ZrSSe, free-standing 2D crystal / MS2 / ionization energy: 6.10 eV
BiSbTe₃, free-standing 2D crystal / LDA / ionization energy: 5.29 eV
InCl, sheet / PBE / ionization energy: 5.23 eV
Pb3BiSb5Te12, sheet / LDA / ionization energy: 5.44 eV